Simulation summary

Task: estimate the DFT (LDA) result for InGa3Se3S in P3m1.
Answer: hole mass (harmonic mean over directions) 0.214 m_e

Task: estimate the DFT (LDA) result for ordered Na0.25Rb0.75H in Pmmm (uniaxial strain ε = +1% along [010]).
Answer: hole mass (harmonic mean over directions) 0.659 m_e, energy relative to the unstrained cell 0.211 meV/atom and uniaxial stress, positive in tension 0.354 GPa

Q: What does DFT-PBE give for ordered Ge2.5Si0.5N4 in F-43m (-1% equibiaxial strain in (001)) (remark: doubtful)?
A: The hole mass (harmonic mean over directions) is 0.701 m_e.

Task: estimate the DFT-PBE result for SnGe3Si2N8 in Imm2 (+1% equibiaxial strain in (001)) (remark: doubtful).
Answer: hole mass (harmonic mean over directions) 0.972 m_e

Q: What does DFT (LDA) give for WMoS2Se2 in Pm?
A: The hole mass (harmonic mean over directions) is 0.809 m_e.

Task: estimate the DFT-PBE result for a sheet of MgSn2O3 (+4% uniaxial strain along a shortest lattice vector, other dimensions held) (remark: doubtful).
Answer: hole mass (harmonic mean over directions) 6.186 m_e

Q: What does DFT-r2SCAN give for LiBiO2 in P4mm?
A: The hole mass (harmonic mean over directions) is 0.750 m_e.

Q: What does DFT-PBEsol give for an isolated sheet of NbReS4 (biaxial in-plane strain ε = +1.2%)?
A: The hole mass (harmonic mean over directions) is 2.088 m_e, the energy relative to the unstrained cell is 3.940 meV/atom and the mean in-plane stress, positive in tension is 1.925 N/m.

Q: What does r2SCAN+D3(BJ) give for LaBiAl2O6 in P4/nbm?
A: The hole mass (harmonic mean over directions) is 1.047 m_e and the energy relative to the I-42m order is 4.161 meV/atom.

Q: What does LAK give for PbCaTi2O6 in Cmcm?
A: The hole mass (harmonic mean over directions) is 0.561 m_e.

Task: estimate the DFT-PBE result for ordered Mg0.8Zn0.2O in I4/mmm.
Answer: hole mass (harmonic mean over directions) 0.874 m_e

Task: estimate the DFT-PBEsol result for HfZr2O6 in Immm (under 16 GPa) (remark: doubtful).
Answer: hole mass (harmonic mean over directions) 0.694 m_e

Task: estimate the DFT-PBEsol result for ordered In0.5Ga0.5N in P63mc (remark: doubtful: the gap is so narrow that the bands may be inverted).
Answer: hole mass (harmonic mean over directions) 0.694 m_e

Experimentally, TiO2 (anatase, I41/amd) at ambient pressure has a hole mass of 0.8 m_e.
Q: What does DFT (LDA) give for rutile TiO2 in P42/mnm (at 3 GPa)?
A: The hole mass (harmonic mean over directions) is 2.523 m_e.

Q: What does DFT (LDA) give for α-PbF2 in Pnma (remark: doubtful)?
A: The hole mass (harmonic mean over directions) is 1.850 m_e.

Task: estimate the DFT-r2SCAN result for CdSn5O6 in Cmm2 (remark: doubtful: the gap is so narrow that the bands may be inverted).
Answer: hole mass (harmonic mean over directions) 0.792 m_e

Q: What does DFT-r2SCAN give for Li2BiNbO6 in Amm2?
A: The hole mass (harmonic mean over directions) is 3.380 m_e.

Task: estimate the DFT-PBEsol result for InGaAl4N6 in P3m1 (under 5 GPa).
Answer: hole mass (harmonic mean over directions) 0.784 m_e

Q: What does GLLB-SC give for an isolated sheet of SnSSe?
A: The hole mass (harmonic mean over directions) is 0.403 m_e.

Task: estimate the DFT-PBEsol result for InSc2Al3N6 in Amm2.
Answer: hole mass (harmonic mean over directions) 0.664 m_e

Q: What does DFT-PBEsol give for Ta2O5 in Pbam (applied [100]–[010] shear of +2.4%) (remark: doubtful)?
A: The hole mass (harmonic mean over directions) is 5.958 m_e.

Task: estimate the LAK result for YScAl2N4 in Pmm2 (-3% equibiaxial strain in (001)).
Answer: hole mass (harmonic mean over directions) 0.439 m_e

Task: estimate the PBE+SOC result for InGa2P3 in I-4m2.
Answer: hole mass (harmonic mean over directions) 0.231 m_e

Q: What does DFT-PBE give for SnSrTi2O6 in Amm2 (remark: doubtful)?
A: The hole mass (harmonic mean over directions) is 1.493 m_e.